Simulation summary

| Formula | Space group | System | Method | Remark | Result |
|---|---|---|---|---|---|
| rhombohedral C2NbTa | R-3m, rhombohedral | - | DFT-PBE | - | density of states within about 0.4 eV of the Fermi energy 0.345 states/eV per atom |
| tetragonal Cd3Cu8Mg | P-4m2, tetragonal | - | DFT-r2SCAN | - | density of states within about 0.4 eV of the Fermi energy 0.350 states/eV per atom; mixing energy relative to MgCu2 and CdCu2 in the Fd-3m structure -9.662 meV atom⁻¹ |
| tetragonal Si2W | I4/mmm, tetragonal | at a (001) biaxial strain of -0.5% | DFT (LDA) | - | density of states within about 0.4 eV of the Fermi energy 0.133 states/eV per atom |
| cubic AuGaIn | F-43m, cubic | aluminum-for-indium substitution, 1 out of 8 | DFT-PBEsol | doubtful | density of states within about 0.4 eV of the Fermi energy 0.299 states/eV per atom |
| tetragonal Ni2Sc2Sn | P4/mbm, tetragonal | neutral tin antisite on the nickel site, calculated in a cell of 30 atoms | DFT-r2SCAN | - | density of states within about 0.4 eV of the Fermi energy 0.557 states/eV per atom |
| Ca2Si3C | R32 | - | DFT-PBEsol | - | density of states within about 0.4 eV of the Fermi energy 0.304 states/eV per atom |
| tetragonal Mo2Zr | I4_1/amd, tetragonal | neutral vacancy on the molybdenum sublattice, biaxial ε_∥ = -0.8% on (001), 24 atoms/cell | DFT-r2SCAN | - | density of states within about 0.4 eV of the Fermi energy 0.791 states/eV per atom |
| trigonal PtSe4Zr | P-3m1, trigonal | - | PBE+D3(BJ) | - | density of states within about 0.4 eV of the Fermi energy 0.186 states/eV per atom |
| monoclinic C5Nb2TaW3 | Cm, monoclinic | - | DFT-PBEsol | - | density of states within about 0.4 eV of the Fermi energy 0.387 states/eV per atom; mixing energy relative to Nb3W3C5 and Ta3W3C5 in the Cm structure -4.476 meV atom⁻¹ |
| FeSc2S4 | Fd-3m | - | DFT-PBEsol | doubtful | density of states within about 0.4 eV of the Fermi energy 0.477 states/eV per atom; spin polarization P close to the Fermi level -96.31 % |
| orthorhombic MoS8Ti3 | Cmmm, orthorhombic | - | DFT-PBEsol | - | density of states within about 0.4 eV of the Fermi energy 0.505 states/eV per atom |
| trigonal GeSiSn2 | P3m1, trigonal | - | DFT (LDA) | - | density of states within about 0.4 eV of the Fermi energy 0.139 states/eV per atom |
| trigonal CCrMoN | P3m1, trigonal | antimony-for-molybdenum substitution, 1 out of 9 | DFT-PBE | doubtful | density of states within about 0.4 eV of the Fermi energy 0.505 states/eV per atom; spin polarization P close to the Fermi level 8.78 %; M_tot per cell 2.741 Bohr magnetons; largest single-site spin moment (m_max) 1.319 Bohr magnetons |
| TaNb4CN4 | P3m1 | neutral N vacancy (site 2 of 4), 40-atom cell | DFT-PBE | doubtful: the average over energy may be far from the value at the Fermi level itself, and can even change the other way | density of states within about 0.4 eV of the Fermi energy 0.325 states/eV per atom |
| magnetite (Fe3O4) | - | manganese-for-iron substitution (6-fold site), 1 out of 12 | DFT-PBEsol | - | density of states within about 0.4 eV of the Fermi energy 0.550 states/eV per atom; spin polarization P close to the Fermi level -49.61 %; M_tot per cell 13.26 Bohr magnetons; largest single-site spin moment (m_max) 3.397 Bohr magnetons |
| rhombohedral C2GeSi2 | R3m, rhombohedral | indium-for-silicon substitution (next to 3 C), 25% In doping | GFN1-xTB (tight binding) | - | density of states within about 0.4 eV of the Fermi energy 0.227 states/eV per atom |
| SnPtSe4 | P-3m1 | neutral Pt interstitial, 24-atom cell | optB88-vdW | - | density of states within about 0.4 eV of the Fermi energy 0.229 states/eV per atom |
| trigonal HfN3TiZr | P3m1, trigonal | fluorine-for-nitrogen substitution (next to 3 Ti and 3 Zr), 1 out of 12 | DFT-PBEsol | - | density of states within about 0.4 eV of the Fermi energy 0.381 states/eV per atom |
| D019 Ni3Zr | P6_3/mmc, hexagonal | - | r²SCAN+rVV10 | - | density of states within about 0.4 eV of the Fermi energy 0.337 states/eV per atom |
| rutile IrO2 | - | phosphorus-for-oxygen substitution, 1 out of 16 | DFT-PBEsol | - | density of states within about 0.4 eV of the Fermi energy 0.456 states/eV per atom |
| zincblende BiGa | - | neutral copper interstitial, calculated in a cell of 32 atoms | PBE+D3 | - | density of states within about 0.4 eV of the Fermi energy 0.154 states/eV per atom |
| rhombohedral AlSc | R-3m, rhombohedral | - | rSCAN | - | density of states within about 0.4 eV of the Fermi energy 0.429 states/eV per atom |
| TiMoCoAl5 | P4/mmm | V substituting for Mo, 1 in 4 | DFT-PBEsol | - | density of states within about 0.4 eV of the Fermi energy 0.779 states/eV per atom |
| ZrTi2N3 | P-3m1 | neutral Zr-on-Ti antisite, 24-atom cell | revPBE | - | density of states within about 0.4 eV of the Fermi energy 0.371 states/eV per atom |
| tetragonal GeRu2Si | P4/mmm, tetragonal | gallium-for-germanium substitution, 1 out of 8 | DFT-r2SCAN | - | density of states within about 0.4 eV of the Fermi energy 0.167 states/eV per atom |
| tetragonal NTaV | P4/nmm, tetragonal | neutral nitrogen self-interstitial, calculated in a cell of 24 atoms | DFT-r2SCAN | - | density of states within about 0.4 eV of the Fermi energy 0.401 states/eV per atom |
| MgCu2-type Al2Sr | Fd-3m, cubic | neutral vacancy on the strontium sublattice, calculated in a cell of 24 atoms | LAK | - | density of states within about 0.4 eV of the Fermi energy 0.503 states/eV per atom |
| trigonal HfN3Ti2 | P-3m1, trigonal | neutral titanium antisite on the hafnium site, calculated in a cell of 24 atoms | DFT-PBE | - | density of states within about 0.4 eV of the Fermi energy 0.385 states/eV per atom |
| tetragonal CNTi2 | P4/mmm, tetragonal | - | DFT (LDA) | - | density of states within about 0.4 eV of the Fermi energy 0.317 states/eV per atom |
| trigonal Se6Sn2Ta | P-3m1, trigonal | antimony-for-tin substitution, 1 out of 8 | PBE+D3(BJ) | - | density of states within about 0.4 eV of the Fermi energy 0.299 states/eV per atom |
| cubic B6Eu | Pm-3m, cubic | - | DFT-PBEsol | - | density of states within about 0.4 eV of the Fermi energy 1.004 states/eV per atom; spin polarization P close to the Fermi level 95.20 %; largest single-site spin moment (m_max) 6.479 Bohr magnetons |
| tetragonal MoNbRu6 | P4/mmm, tetragonal | neutral vacancy on the molybdenum sublattice, biaxial ε_∥ = +2% on (001), 32 atoms/cell | DFT-PBE | - | density of states within about 0.4 eV of the Fermi energy 1.207 states/eV per atom |